Calculated properties

crystal; symmetry; case; method; remark; O vacancy migration barrier for 3D diffusion (HSE06) [eV]
AlThSbO6; P-31c; ion: O, by: vacancy, directions: 3; HSE06 (on a learned potential's structures, which DFT didn't relax again where its forces were small, with any size correction from that potential's own relaxations, and in HSE06's lattice); here with no correction for the supercell's size; 2.18
rutile titania; -; ion: O, by: vacancy, directions: 3; HSE06 (on a learned potential's structures, which DFT didn't relax again where its forces were small, with any size correction from that potential's own relaxations, and in HSE06's lattice); -; 1.12
wolframite indium tantalate; -; -; a search for hops corrected in HSE06 (with a learned potential, which alone relaxed some or all structures); -; 1.83
delafossite CuFeO2; R-3m; -; a search for hops corrected in HSE06 (with a learned potential, which alone relaxed some or all structures); -; 2.40